Computed values

conversion of surface-bound cyclo[C(CHC)CCHCHCH] to cyclo[C(CHC)CCCHCH] by O adatoms, with OH* as co-product, on Rh(211) by harmonic transition-state theory on RPBE//rev-vdW-DF2 → common logarithm of the rate constant of the forward reaction in s⁻¹ per site, at 200 °C and unit coverages -4.5, common logarithm of the rate constant of the forward reaction in s⁻¹ per site, at 300 °C and unit coverages -1.5, common logarithm of the rate constant of the forward reaction in s⁻¹ per site, at 400 °C and unit coverages 0.7, log10 of the backward rate constant in site⁻¹ s⁻¹ at 300 °C and unit coverages -1.8
MoO(OH)I$_2$* dissociation to MoO$_2$I$_2$* + H* at the (321) surface of molybdenum by harmonic transition-state theory on RPBE//rev-vdW-DF2 (remark: a bond is so stretched that an adsorbate may be little more than its pieces; the barrier may be far too high, as the path may not begin at the reactant's lowest pose) → decadic logarithm of the forward rate coefficient in s⁻¹ at 200 °C 4.6, decadic logarithm of the forward rate coefficient in s⁻¹ at 300 °C 6.1, decadic logarithm of the forward rate coefficient in s⁻¹ at 400 °C 7.2